{"compound": "clean anatase TiO2(101) surface", "system": "Cl atom (bonded to Al) of intact adsorbed AlCl3, coverage 0.86 per nm²", "method": "r2SCAN ΔSCF on r2SCAN+rVV10 geometries", "remark": "not checked against measurements", "chemical shift ΔE_b of the chlorine 2p3/2 binding energy relative to chlorine bonded to aluminum in AlCl3 vapour [eV]": -2.20, "Cl 2p3/2 binding-energy shift excluding final-state relaxation, relative to Cl bound to Al in gaseous AlCl3 [eV]": -1.10, "electronic relaxation part of the chlorine 2p3/2 XPS shift, referenced to Cl attached to Al in AlCl3 vapour [eV]": -1.10}